Formula  Method  Remark  Thermochemical threshold energy at 0 K [eV]
the gas-phase dissociative electron attachment e⁻ + GaMe2(NiPr2) → GaMe(NiPr2)⁻ + CH3  PBE0-D3(BJ)//ωB97X-D3(BJ)  not checked against measurements  2.00
the gas-phase dissociative ionization e⁻ + GaH(OH2) → Ga(OH2) + H⁺ + 2 e⁻  r²SCAN-D4//ωB97X-D3(BJ)  not checked against measurements  16.41